Computed values

We ran r²SCAN on the (01-14) surface of ZnBe2Se3 (P3m1) and found that its surface energy γ is 0.46 J/m2.
When Mg2TiN2F2 (No. 166) is calculated with HSE06, the calculated min. direct gap is 2.71 eV.
When Fe2O3 (R-3c) is measured, the density is 5.25 g/cm³ (288 to 293 K). We ran r²SCAN+U on α-Fe2O3 (R-3c) and found that its calculated density is 5.23 g cm⁻³ and its formation energy ΔE_cp relative to the most competing phases is -110 meV atom⁻¹.
When nickel ditelluride (No. 62) (start: r²SCAN) is calculated with G0W0@r²SCAN, the τ_e at 2 eV (G₀W₀) is 4.3 fs, the G₀W₀ IMFP for 2 eV electrons is 1.9 nm, the G0W0 quasiparticle lifetime of holes 2 eV below the Fermi level is 5.8 fs, the inelastic mean free path (IMFP) of 2 eV holes from G₀W₀ is 0.9 nm and the G₀W₀ IMFP for 5 eV electrons is 2.5 nm.
We ran r²SCAN on Li2Pt2As (No. 15) and found that its total magnetic moment per atom is 0.00 Bohr magnetons per atom.
In experiments on SiO2 (amorphous, fused quartz), the shear modulus is 31.2 GPa (298 K). In experiments on SiO2 (amorphous, fused silica), the Young's modulus is 73.1 GPa (298 K). When SiO2 (R-3c) is calculated with r²SCAN, the shear modulus μ is 66 GPa and the Young's modulus is 171 GPa.
We ran r²SCAN on KLaSn2Te2O12 (No. 149) and found that its calculated band-gap energy is 3.59 eV.
When the (1 0 0) surface of Ti3TaO8 (No. 115) is calculated with r²SCAN, the work function is 3.84 eV.
We ran r²SCAN on orthorhombic Sr2ScGaO5 and found that its calculated density is 4.82 g cm⁻³, its formation energy ΔE_cp relative to the most competing phases is -29 meV atom⁻¹ and its E_coh is 5.82 eV/atom.
When YSc6Se8 (No. 225) is calculated with r²SCAN, the V/N is 21.8 Å^3/atom.
We ran r²SCAN on ordered Ta2.5Nb0.5Re2 (No. 123) and found that its calculated band-gap energy is 0.00 eV.
When CdZn2Ge3As2P4 (No. 43) is calculated with r²SCAN, the K_0 is 75 GPa.
We ran r²SCAN, with independent particles on Cu3Si2 (No. 166) and found that its extinction coefficient k of the film at 193 nm is 2.38, its refractive index n of the film at 193 nm is 1.27 and its layer thickness d (OD = 3, λ = 193 nm) is 46 nm.
When La2YAlTe6 (Cmc21) is calculated with HSE06, the calculated band-gap energy is 1.72 eV.
We ran r²SCAN on LiZnInP2 (P-4m2) (temperature: 300) and found that its maximum directional lattice thermal conductivity at 300 K from the Boltzmann transport equation with r2SCAN is 9.94 W/mK, its average LTC at 300 K excluding isotope scattering, from r2SCAN Boltzmann transport calculations is 9.01 W/mK, its four-phonon scattering fraction for heat-carrying modes at 300 K from the Boltzmann transport equation with r2SCAN is 9.1 %, its phonon mean free path at which the normalized cumulative κ_L reaches 0.5 (BTE with r2SCAN, T = 300 K) is 120.3 nm, its lattice thermal conductivity along the a axis at 300 K from the Boltzmann transport equation with r2SCAN is 9.94 W/mK and its lattice thermal cond. κ_latt ∥ b (T = 300 K, r2SCAN, Boltzmann eq.) is 9.94 W/mK.
We ran r²SCAN, from the optical spectrum on KTe2 (No. 139) and found that its Drude plasma energy ħω_p is 6.86 eV.
When LiHf2S4 (Fd-3m) is calculated with r²SCAN, the root-mean-square Fermi speed ⟨v_F²⟩^(1/2) is 3.46 10⁵ m/s, the Drude plasma frequency for E ∥ a is 2.81 eV, the b-axis plasma frequency is 2.81 eV and the c-axis plasma energy ħω_p is 2.81 eV.
When MgB12C2 (No. 74) (temperature: 300) is calculated with Boltzmann equation in r²SCAN, the lattice thermal conductivity (κ_xx + κ_yy + κ_zz)/3 at 300 K in r2SCAN is 40.8 W/mK, the lowest directional κ_L at 300 K (r2SCAN, phonon BTE) is 27.06 W/mK, the κ_ph anisotropy ratio (max/min, 300 K, r2SCAN-BTE) is 1.77, the mean phonon Γ/ω at 300 K (r2SCAN BTE) is 0.27 % and the r2SCAN BTE coherent share of κ_lat at 300 K is 1.39 %.
We ran r²SCAN+rVV10 on Zn4Al2Te5 (No. 141) and found that its K_0 is 50 GPa.
When MgBe3Te4 (No. 121) (temperature: 300, mass of: Mg, mass: 9.0) is calculated with Boltzmann equation in r²SCAN, with Mg's mass set to 9, the average lattice thermal conductivity at 300 K (BTE, r2SCAN) with the atomic mass of one element changed is 19.12 W/mK, the r2SCAN Boltzmann-transport lattice thermal conductivity κ_l along the best-conducting direction at 300 K after mass substitution on one element is 19.64 W/mK, the minimum over directions of the lattice thermal conductivity κ_l at 300 K from r2SCAN Boltzmann transport with mass substitution on one element is 18.07 W/mK, the lattice thermal conductivity anisotropy κ_max/κ_min at 300 K with one element's mass changed (BTE, r2SCAN) is 1.09, the direction-averaged κ_L at 300 K without isotope scattering (r2SCAN phonon BTE, modified atomic mass for one element) is 22.03 W/mK and the mean phonon Γ/ω at 300 K (r2SCAN BTE, atomic mass of one species altered) is 0.60 %.
We ran r²SCAN on the (0001) surface of Ca3Mg6SnGeSi3 (P63) (remark: may be polar) and found that its surface energy γ is 1.03 J/m2.
When Ni5GeO4(BO3)2 (No. 62) is calculated with r²SCAN+U, the shear modulus μ is 88.2 GPa and the Young's modulus is 229 GPa.
We ran r²SCAN on Mg2Si5O12 (C222) and found that its ion-clamped dielectric constant is 2.28, its frequency of the lowest Γ-point optical mode is -57 cm-1 and its max. Gamma-point phonon frequency (incl. LO/TO splitting) is 1230 cm-1.
When C2O2F6 (No. 5) is calculated with r²SCAN+rVV10, the K_0 is 9 GPa.